Calculated properties

Formula  Space group  System  Functional  Result  measured
SrCoOSe  R3m  -  hybrid DFT (HSE06)  calculated minimum direct energy gap 3.01 eV  -
Rb4OCl2  I4/mmm  -  DFT (r2SCAN)  net magnetic moment μ 0.00 μ_B/atom  -
ZrW₁₄Al  Pm-3m  spin polarisation off  DFT (PBE)  enthalpy of formation 0.09 eV/atom  -
Fe₄Ta₂O₉  C2  -  r²SCAN+U  maximum local magnetic moment 3.45 Bohr magnetons; spontaneous magnetization 0.00 T; energy by which FM order is favored over the best competing order -12 meV per magnetic atom  -
Cs₂KEuF₆  Fm-3m  -  DFT (PBE)  calculated density 4.16 g cm⁻³; energy relative to the most stable decomposition products -16 meV/atom; cohesive energy of the solid 4.24 eV/atom; density of states at the Fermi level 1.47 per eV per atom  -
BaAu₂SiS₄  I-42m  -  hybrid DFT (HSE06)  calculated energy gap 0.70 eV  -
Y₃Pt₂AuPb₃  I-4m2  spin polarisation off  DFT (r2SCAN)  V/N 25.5 Å^3/atom  -
MnCo3B  Pm-3m  -  DFT (r2SCAN)  V/N 10.8 Å^3/atom  -
Be₂₈Al₃C₁₄N₃  Imm2  compare: mixture  RPBE against the same mixture  RPBE formation energy with respect to the mixture of competing phases 31 meV/atom  -
MgAs4  P21/c  -  r²SCAN+rVV10  enthalpy of formation -0.30 eV/atom  MgAs4 (P41212): formation enthalpy -126 kJ/mol, or -0.261 eV/atom (298 K)
SrNiGe₂As  I4mm  -  DFT (r2SCAN)  net magnetic moment μ 0.00 μ_B/atom  -
CaPbF₆  R-3  -  DFT (PBE)  net magnetic moment μ 0.00 μ_B/atom  -
SnICl  Pnma  -  r²SCAN+rVV10  V/N 30.4 Å^3/atom  -
Li₄BaTe₃  P4/mmm  -  DFT (r2SCAN)  high-frequency dielectric constant ε_∞ 5.37; lowest optical phonon frequency at Γ 46 cm^-1; top of the phonon spectrum at Γ with the LO–TO correction applied 387 cm^-1  -
LiGdO₂  Pnma  -  hybrid DFT (HSE06)  enthalpy of formation -2.93 eV/atom  -
LiLa₂Mg  Fm-3m  -  DFT (r2SCAN)  enthalpy of formation 0.00 eV/atom  -